Compound	Case	Functional	Remark	Enthalpy at 298 K relative to the separated reactants [kJ/mol]
product-side complex on the gas-phase ligand-exchange pathway from MoH(O)2I + SiH4 to MoH2(O)2 + SiH3I	singlet	r2SCAN-D4//ωB97X-D3(BJ)	not checked against measurements	33.4